Calculated properties

low cristobalite (SiO2), (100) face, slab thickness = 10.2 Å
functional: DFT-PBE
surface energy: 1.89 J/m²
measured: SiO2 (amorphous): mean surface energy 0.26 J/m² (296 K, total surface energy (enthalpy), heat of solution)

ordered Hf0.5Ti0.5S2(010) surface (Pc), slab thickness = 18.6 Å
functional: PET-OMAD-S (machine-learned potential)
surface energy: 0.98 J/m²

MgZnO2 (P3m1), (11-20) surface, 6.5 Å film
functional: rigid-ion Morse (force field)
surface energy: 1.27 J/m²

ordered W0.5Mo0.5Si2(100) surface (C2/m), slab thickness = 7.8 Å
functional: RPBE
surface energy: 2.30 J/m²

ferroelectric LiNbO3(11-20) surface (R3c), slab thickness = 7.7 Å
functional: DFT-PBEsol
surface energy: 1.22 J/m²

LiF(110) surface, slab thickness = 7.2 Å
functional: PBE+D3(BJ)
remark: doubtful: it includes the strain energy of another functional's geometry
surface energy: 1.13 J/m²
measured: LiF (Fm-3m): surface energy 0.34 J/m² (experimental)

wurtzite BP (P63mc), (10-10) surface, 8.3 Å film
functional: DFT-PBEsol
surface energy: 1.67 J/m²

Ir3Rh(100) surface (I4/mmm), slab thickness = 5.7 Å
functional: DFT-PBE
remark: doubtful: it includes the strain energy of another functional's geometry
surface energy: 2.73 J/m²